Q: What does PBEsol ΔSCF on HSE06 geometries give for a Si atom (bonded to 2 O at 1.66 Å, 1 C at 1.89 Å and 1 Si at 2.50 Å; 1.4 Å from the defect's centre; 1.2 Å into the amorphous SiO2 from the interface at the C face (000-1) of 4H-SiC) at an O vacancy (charge 0; 1.7 Å into the amorphous SiO2 from the interface at the C face (000-1) of 4H-SiC) in a stack of 4H-SiC with SiO2 films on its polar faces (model 3) (remark: atoms' shifts narrowly missed their lab check; one small model of the interface; the frozen core made Si's shifts 12% too large in test molecules; includes this model's interface dipole)?
A: The Si 2p core-level shift relative to the mean binding energy inside defect-free 4H-SiC is 1.21 eV, the initial-state term of the Si 2p XPS chemical shift, measured from the mean peak position within the 4H-SiC of the defect-free model is 0.84 eV and the screening contribution to the Si 2p binding-energy shift, referenced to the average peak position inside the 4H-SiC without the defect is 0.37 eV.

Task: estimate the PBEsol ΔSCF on HSE06 geometries result for a Si atom (bonded to 3 Si at 2.34 to 2.40 Å; 3.5 Å from the defect's centre; 7.6 Å into the Si from the interface) at a Si vacancy (charge -1; spin moment 1 μB; 7.7 Å into the Si from the interface) in a stack of SiO2 on (001)-oriented Si with 1.5% compressive biaxial strain applied (remark: atoms' shifts narrowly missed their lab check; one small model of the interface; the mean of any spin-split line; the frozen core made Si's shifts 12% too large in test molecules; not converged with the cell's size).
Answer: Si 2p core-level binding-energy shift ΔEB from the average peak position inside the pristine silicon -0.64 eV

Q: What does PBEsol ΔSCF on HSE06 geometries give for a Si atom (bonded to 2 O at 1.65 to 1.68 Å, 1 N at 1.79 Å and 1 Si at 2.43 Å; 2.1 Å from the defect's centre; 1.5 Å into the amorphous Si4O5N2 from the interface) at an O vacancy with added H (charge +1; 0.1 Å into the Si from the interface) in a stack of Si4O5N2 on Si(001) (remark: atoms' shifts narrowly missed their lab check; one small model of the interface; the frozen core made Si's shifts 12% too large in test molecules)?
A: The XPS binding-energy shift of Si 2p from the same atom's defect-free value is -0.36 eV, the ΔEB^initial(Si 2p) vs. the same atom without the defect is 0.33 eV and the core-hole screening contribution to the Si 2p shift with respect to the same atom in the absence of the defect is -0.69 eV.

Q: What does PBEsol ΔSCF on r2SCAN geometries give for the P_C–Si_C center in 4H-silicon carbide (4H polytype, charge +1, on the C site with 4 Si at 1.88 to 1.90 Å and the C site with 4 Si at 1.89 Å, atom: Si with 4 Si at 2.14 to 2.15 Å, part of the defect) (remark: such values missed their lab check; the frozen core may make Si's shifts 10 to 20% too large)?
A: The Si 2p core-level binding energy shift relative to the average over Si sites in the perfect crystal is -2.36 eV.